DFT results

Task: estimate the r²SCAN result for a Zn atom (bonded to 4 O; 2.60 Å from the defect) at an O vacancy holding one H (charge -1; as H on metal; the missing O was bonded to 2 In and 2 Zn; nearest metals Zn at 1.9 Å, In at 1.9 Å, Zn at 2.1 Å, In at 2.4 Å and Zn at 2.7 Å) in amorphous In-Zn-O with In:Zn = 1:3 (remark: such values missed their lab check; a learned potential made the glass; it may ionize in a larger cell; metals trap two of the electrons, and in HSE06 such forms are almost never as stable as charge +1).
Answer: zinc-67 quadrupolar coupling C_Q -16.0 MHz and electric field gradient asymmetry parameter 0.82